Compound  System  Theory  Remark  Result
TiN(100) (clean surface)  surface Ti atom (bonded to 5 N, and to Si of the adsorbate; 0.1 Å below the adsorbate-free surface's top heavy atom) beside reacted SiBr4 (split into Br3Si (on Ti) and Br (on Ti)), adsorbed at an areal density of 0.86/nm²  PBEsol ΔSCF on r2SCAN+rVV10 geometries  its lab check passed, but had no case like this; its calibration, in a metal, may not carry over; other products may be lower  BE(Ti 2p3/2) relative to the Fermi edge with single-line experimental calibration 454.76 eV
hydroxylated anatase TiO<sub>2</sub>(001) surface (4.7 terminal OH/nm²)  surface Ti atom (bonded to 5 O and H; 1.7 Å below the adsorbate-free surface's top heavy atom) beside intact adsorbed SiH2Cl2, adsorbed at an areal density of 0.78/nm²  HSE06 ΔSCF on r2SCAN+rVV10 geometries  its lab check passed, but had no case like this; the real surface's full reconstruction is left out; partly dissociated, with a bond stretched by over 18%; its calibration, in a metal, may not carry over; less sure for a transition metal in a compound  Ti 2p3/2 BE (vs. E<sub>vac</sub> of the adsorbate-free surface, one-point calibration to experiment) 463.87 eV